| Formula | Symmetry | Theory | Result |
|---|---|---|---|
| LaBi2O4F | P4/mmm | r²SCAN | mean Bader basin volume (La) 17.4 Å³; mean Bader basin volume (Bi) 21.0 Å³; mean Bader basin volume (O) 13.6 Å³; mean Bader basin volume (F) 19.2 Å³ |
| MgHf4Pd15 | P4/mmm | r²SCAN | mean Bader basin volume (Mg) 5.6 Å³; mean Bader basin volume (Hf) 12.4 Å³; mean Bader basin volume (Pd) 17.2 Å³ |
| VWRhIr | I-4m2 | r²SCAN | mean Bader basin volume (V) 9.2 Å³; mean Bader basin volume (W) 14.1 Å³; mean Bader basin volume (Rh) 15.3 Å³; mean Bader basin volume (Ir) 18.0 Å³ |
| Ni5AlB2 | Immm | r²SCAN | mean Bader basin volume (Ni) 11.7 Å³; mean Bader basin volume (Al) 7.0 Å³; mean Bader basin volume (B) 7.2 Å³ |
| TiV₂Pd | Ama2, #40 | r²SCAN | mean Bader basin volume (Ti) 10.9 Å³; mean Bader basin volume (V) 12.9 Å³; mean Bader basin volume (Pd) 21.9 Å³ |
| iron(III) selenide | C2/m, #12 | r²SCAN | mean Bader basin volume (Fe) 11.0 Å³; mean Bader basin volume (Se) 25.6 Å³ |
| Sn(HF₂)F₃ | C2/c, #15 | r²SCAN+rVV10 | mean Bader basin volume (Sn) 9.6 Å³; mean Bader basin volume (H) 0.8 Å³; mean Bader basin volume (F) 14.8 Å³ |
| Zr₈Co₃Pd | C222, #21 | r²SCAN | mean Bader basin volume (Zr) 18.3 Å³; mean Bader basin volume (Co) 19.5 Å³; mean Bader basin volume (Pd) 22.9 Å³ |
| BaIr₂Ga₂B | P4/mmm, #123 | r²SCAN | mean Bader basin volume (Ba) 24.9 Å³; mean Bader basin volume (Ir) 20.4 Å³; mean Bader basin volume (Ga) 17.9 Å³; mean Bader basin volume (B) 8.2 Å³ |
| Ba₂ZnIn₃Al₄ | P4̄m2, #115 | r²SCAN | mean Bader basin volume (Ba) 27.8 Å³; mean Bader basin volume (Zn) 23.6 Å³; mean Bader basin volume (In) 32.3 Å³; mean Bader basin volume (Al) 20.0 Å³ |
| Cu2MnSnTe2Se2 | C2 | r²SCAN+rVV10 | mean Bader basin volume (Cu) 16.1 Å³; mean Bader basin volume (Mn) 16.3 Å³; mean Bader basin volume (Sn) 24.0 Å³; mean Bader basin volume (Te) 37.3 Å³; mean Bader basin volume (Se) 30.4 Å³ |
| Na2LiAsBr6 | R3 | r²SCAN+rVV10 | mean Bader basin volume (Na) 9.2 Å³; mean Bader basin volume (Li) 3.9 Å³; mean Bader basin volume (As) 15.9 Å³; mean Bader basin volume (Br) 39.4 Å³ |
| AuGa5Te8 | C2 | r²SCAN+rVV10 | mean Bader basin volume (Au) 28.5 Å³; mean Bader basin volume (Ga) 18.3 Å³; mean Bader basin volume (Te) 38.3 Å³ |
| Ag2ScAlTe4 | I-4 | r²SCAN+rVV10 | mean Bader basin volume (Ag) 25.3 Å³; mean Bader basin volume (Sc) 13.9 Å³; mean Bader basin volume (Al) 8.4 Å³; mean Bader basin volume (Te) 45.4 Å³ |
| C8H20Br2CoN4O4 | P21/c | r²SCAN+rVV10 | mean Bader basin volume (N) 12.3 Å³; mean Bader basin volume (H) 5.6 Å³; mean Bader basin volume (Co) 10.3 Å³; mean Bader basin volume (C) 9.9 Å³; mean Bader basin volume (O) 15.8 Å³; mean Bader basin volume (Br) 37.9 Å³ |
| La₈CuAu₂ | C2/m, #12 | r²SCAN | mean Bader basin volume (La) 29.4 Å³; mean Bader basin volume (Cu) 30.1 Å³; mean Bader basin volume (Au) 35.6 Å³ |
| C₇H₅ClO₂Os | P2₁/c, #14 | r²SCAN+rVV10 | mean Bader basin volume (Os) 16.7 Å³; mean Bader basin volume (H) 5.7 Å³; mean Bader basin volume (C) 10.6 Å³; mean Bader basin volume (O) 19.3 Å³; mean Bader basin volume (Cl) 32.4 Å³ |
| Na₆MoN₄ | P6₃mc, #186 | r²SCAN | mean Bader basin volume (Na) 9.4 Å³; mean Bader basin volume (Mo) 11.7 Å³; mean Bader basin volume (N) 23.0 Å³ |
| Rb₄N₂Br₃ | C2/c, #15 | r²SCAN+rVV10 | mean Bader basin volume (Rb) 29.0 Å³; mean Bader basin volume (N) 19.2 Å³; mean Bader basin volume (Br) 46.8 Å³ |
| YNi2Al2 | I4/mmm | r²SCAN | mean Bader basin volume (Y) 15.4 Å³; mean Bader basin volume (Ni) 22.9 Å³; mean Bader basin volume (Al) 10.1 Å³ |
| CaLaRhPd | Amm2 | r²SCAN | mean Bader basin volume (Ca) 14.2 Å³; mean Bader basin volume (La) 23.1 Å³; mean Bader basin volume (Rh) 27.7 Å³; mean Bader basin volume (Pd) 28.7 Å³ |
| Zr2Pt2Zn15 | R-3m | r²SCAN | mean Bader basin volume (Zr) 16.3 Å³; mean Bader basin volume (Pt) 20.7 Å³; mean Bader basin volume (Zn) 13.8 Å³ |
| α-cobalt | P6₃/mmc, #194 | r²SCAN | mean Bader basin volume (Co) 10.6 Å³ |
| Au₂SbS₂ | C2/m, #12 | r²SCAN+rVV10 | mean Bader basin volume (Au) 24.6 Å³; mean Bader basin volume (Sb) 25.3 Å³; mean Bader basin volume (S) 23.3 Å³ |